Compound & Symmetry & Functional & Result & experiment \\
\hline
Zn$_{2}$PdLa$_{2}$ & C2/m & r2SCAN & smallest zinc–zinc separation d$_{min}$ 2.50 Å; d$_{NN}$(Pd–Zn) 2.63 Å; d$_{NN}$(La–Pd) 2.95 Å; d$_{NN}$(La–Zn) 3.04 Å & - \\
RuCrV$_{6}$ & Pm-3 & r2SCAN & ω$_{p}$ 2.51 eV; root mean square (RMS) electron velocity on the Fermi surface 1.97 ×10⁵ m/s; ρλ 17.1 ×10⁻¹⁶ Ω m² & - \\
NbS$_{2}$Cl$_{2}$ & C2/m & HSE06 & calculated bandgap 2.4 eV & band gap = 1.89 eV (single crystal, 298 K, indirect, optical absorption) \\
ordered Mg$_{0.5}$Zn$_{0.5}$F$_{2}$ & Pnc2 & r2SCAN & elastic tensor component C$_{11}$ 174 GPa; elastic tensor component C$_{12}$ 85.9 GPa; elastic tensor component C$_{13}$ 71.6 GPa; elastic tensor component C$_{22}$ 135 GPa; elastic tensor component C$_{23}$ 88.2 GPa; elastic tensor component C$_{33}$ 157 GPa & - \\